Compound  Space group  Theory  Maximum atomic magnetic moment μ_max [μ_B]  Js [T]  Energetic preference for ferromagnetism over the lowest-lying alternative ordering [meV per magnetic atom]
RuRaCl6  R-3m  r2SCAN+rVV10  1.29  0.00  -16